Computed values

In experiments on IrP2 (P21/c), the optical gap is 1.1 eV (300 K, direct). With HSE06, we obtain for IrP2 [P21/c] a calculated energy gap of 1.2 eV. Calculations on Cu3Sr [P63/mmc, hexagonal] with HSE06 yield a calculated energy gap of 0.0 eV.